First-principles data

Calculations on Ag2TbGdTe4 (Cmm2) with r²SCAN+rVV10 yield an abs(m_s) on Gd (SOC, no Tb-4f moments) of 6.98 μ_B.